1. ZnCd3SeS2Te (space group Cm): r2SCAN+D3(BJ)-ATM energy of mixing from Zn4SeS2Te and Cd4SeS2Te in the Cm structure 27.76 meV/atom